DFT results

Task: estimate the r2SCAN on r2SCAN+rVV10 geometries result for an Al atom (in CH3Al; bonded to C, and to 3 O of the surface) of reacted AlMe3 (split into CH3Al (on O) and 2 × CH3 (on Al)) on bare α-Al2O3(0001) (coverage 0.73 per nm²) (remark: other products may be lower).
Answer: Bader charge of Al (ground state) 2.39 e, Bader charge of Al (with the core hole, counting its charge) 2.65 e and adsorbate's gain of Bader electrons with the core hole (which overstates the charge transfer) 0.31

Q: What does r2SCAN on r2SCAN+rVV10 geometries give for a surface Al atom (bonded to 3 N, and to C of the adsorbate; 0.2 Å above the adsorbate-free surface's top heavy atom) beside reacted SiMe4 (split into C3H9Si (on Al and N) and CH3 (on Al)) on bare (101̄0) face of AlN (surface coverage 1.08 nm⁻²) (remark: other products may be lower)?
A: The Bader charge of Al (ground state) is 2.37 e and the Bader charge of Al (with the core hole, counting its charge) is 2.55 e.

Task: estimate the r²SCAN result for N_O in rhombohedral LaAlO₃ (R3̄c, no. 167) (charge -1, atom: Al with 1 N at 1.90 Å and 5 O at 1.92 to 1.93 Å, 1.9 Å from the defect).
Answer: Bader charge of Al (ground state) 2.50 e and change in the Bader charge of Al (from the perfect crystal) -0.02 e

Task: estimate the r2SCAN on r2SCAN+rVV10 geometries result for a surface Al atom (bonded to 6 Ru and Al, and to O of the adsorbate; 0.1 Å above the adsorbate-free surface's top heavy atom; one of 2 alike) beside reacted O2 (split into 2 × O (on Al and Ru)) on bare (110) face of RuAl (surface coverage 1.00 nm⁻²) (remark: other products may be lower).
Answer: Bader charge of Al (ground state) 1.95 e and Bader charge of Al (with the core hole, counting its charge) 0.88 e